First-principles data

optB88-vdW predicts that Al1 As1 In1 Sb1(11-20) surface [R3m, #160] (8.6 Å thin film) has an electron affinity χ of 4.1 eV. hybrid DFT (HSE06) gives Cd1 Hg2 Mg2 S2 Te3(010) surface [Cm, #8] (8.7 Å thin film) an electron affinity χ of 3.6 eV.